| crystal | space group | case | theory | remark | result |
|---|---|---|---|---|---|
| HfZrMoRh | F-43m, cubic | neutral Zr monovacancy (V(Zr)), 32-atom simulation cell | r2SCAN | - | density of states within about 0.4 eV of the Fermi level 0.881 states/eV per atom |
| Ta4WC2N3 | P3m1 | neutral C interstitial, 40-atom cell | r2SCAN | - | largest shift of a host atom 0.093 Å |
| Cd3O2Cl2 | P21/c | (001) surface, 6.0 Å film | LDA | doubtful: it includes the strain energy of another functional's geometry | surface energy 0.75 J/m² |
| Mg2Pt4Pd2B | - | (101)-oriented film, ~9 Å thick ({111} of the parent cubic lattice), outermost Mg replaced by Cd | r2SCAN | - | work function 5.03 eV |
| (11-20) KLiRhF6 surface | P312, trigonal | 10.5 Å thin film | HSE06 | - | net magnetic moment 0.11 μB per atom |
| (110) TaW5Mo4 surface | P4/mmm, tetragonal | 8.9 Å thin film | rev-vdW-DF2 | - | density of states within about 0.2 eV of the Fermi level 0.819 states/eV per atom |
| (010) InGa2P2Sb surface | Imm2, orthorhombic | 4.1 Å thin film | mTASK | - | electron affinity 2.97 eV |
| K2MnGeF6 | R-3, rhombohedral | - | PBEsol | - | calculated widest gap near the Fermi level 1.906 eV; calculated gap between filled and empty levels 1.906 eV |
| La2Cu2O5 | Pbam, orthorhombic | substitutional Na on the La site (Na(La)), 1-in-8 replacement | r2SCAN | doubtful | substitution energy 5.05 eV |
| Al3PAs2 | C2 | (100) surface, 11.9 Å film | PBEsol | - | surface energy 0.89 J/m² |
| beta-Al2TiO5 | Cmcm | Ru substituting for Ti, 16.7% Ru | r2SCAN | - | net spin moment of the cell 2 μB |
| MnP-type PdSi | Pnma | (110) surface, 4.4 Å film | r2SCAN | - | surface energy 1.47 J/m² |
| NaCl-type indium monotelluride | - | substitutional Be on the In site (Be(In)), 1-in-16 replacement | PBEsol | - | density of states within about 0.4 eV of the Fermi level 0.410 states/eV per atom |
| (101) Hf2TiGe2 surface | P4/mbm, tetragonal | 9.8 Å thin film | r2SCAN | - | surface energy 2.24 J/m² |
| FeRuAl6 | Pmn21 | - | r²SCAN-L | - | median energy of the optical transitions 2.753 eV |
| KGaCr2O8 | C2/m, monoclinic | neutral K interstitial (K(i)), 36-atom simulation cell | r²SCAN+rVV10 | doubtful: differences from other cells or methods may come from unequal k-meshes, smearings or other settings | largest spin moment on one atom 0.301 μB |